Simulation summary

methylated amorphous SiO2 as a model for SiOCH, with 2.8 Si–CH3 nm⁻² and 1.4 OH nm⁻², reaction O-H* + Ta(NMe2)5 → O-Ta(NMe2)4* + HNMe2 (Ta(NMe2)5 = pentakis(dimethylamido)tantalum), 1.45 nm² of surface per supercell
functional: ωB97M-V//r2SCAN+rVV10
remark: r2SCAN+rVV10 missed its lab check on barriers; one patch of a glass that a learned potential made; the slab may have a lower form
activation barrier (from the adsorbed state): 0.13 eV
transition-state energy (relative to the separated reactants): -0.85 eV

silicon (100)-(2×1) with a single fluorine on each dimer atom, etch step F2(g) → F (on a further Si) + F (on its neighbour Ge and a further Si), with the surface's Ge-Si parted (the first reaction of F2 near the Si-Ge dimer bond of (*Ge)2(*GeF)SiF; Ge in place of three of the site's Si neighbours), periodic surface cell, 1.18 nm² in area
functional: rev-vdW-DF2//r2SCAN+rVV10
remark: r2SCAN+rVV10 missed its lab check on barriers; another bond may react more easily
activation barrier (from the adsorbed state): 0.03 eV
transition-state energy (relative to the separated reactants): -0.07 eV
reverse barrier: 5.55 eV
overall barrier (largest rise from any state to a later one): 0.03 eV